Within DD-PBE0 on HSE06 geometries, an arsenic dopant on an aluminum site in 2H-aluminum nitride (charge +1, spin 1/2, about Cs symmetry, nucleus: Al with 4 N at 1.87 to 1.91 Å, 1.91 Å from the atom with the most spin) (remark: this charge is never the stable one; the isotropic part lacks core polarization) is found to have a ²⁷Al Fermi contact coupling A_iso of -8.01 MHz and a ²⁷Al anisotropic hyperfine constant b (A∥ = a + 2b) of 0.72 MHz.
A lanthanum dopant on an aluminum site in alpha-alumina (space group R-3c, #167) (charge +1, spin 1/2, about C1 symmetry, nucleus: Al with 6 O at 1.78 to 2.22 Å, 2.22 Å from the atom with the most spin) was studied in DD-PBE0 on HSE06 geometries (remark: the isotropic part lacks core polarization), where its ²⁷Al Fermi contact coupling A_iso equals -23.2 MHz and its ²⁷Al anisotropic hyperfine constant b (A∥ = a + 2b) equals 0.42 MHz.
Al on Hf's site next to N on O's site in monoclinic HfO2 (space group P21/c) (charge +3, spin 1/2, on the O site with 3 Hf at a mean 2.08 Å, about C1 symmetry, nucleus: Al with 4 O at 1.81 to 1.89 Å and 1 N at 1.92 Å, part of the defect, 1.92 Å from the atom with the most spin) was studied in DD-PBE0 on HSE06 geometries (remark: the isotropic part lacks core polarization), where its ²⁷Al Fermi contact coupling A_iso equals 17.6 MHz and its ²⁷Al anisotropic hyperfine constant b (A∥ = a + 2b) equals 4.01 MHz.
Within PBEsol on HSE06 geometries, an aluminum dopant on a tin site in rutile tin dioxide (space group P42/mnm, #136) (charge +1, spin 1, about C1 symmetry, nucleus: Al with 6 O at 1.84 to 2.10 Å, part of the defect, 2.09 Å from the atom with the most spin) (remark: not a gapped ground state in this method; the isotropic part lacks core polarization) is found to have a ²⁷Al Fermi contact coupling A_iso of -10.8 MHz and a ²⁷Al anisotropic hyperfine constant b (A∥ = a + 2b) of -0.23 MHz.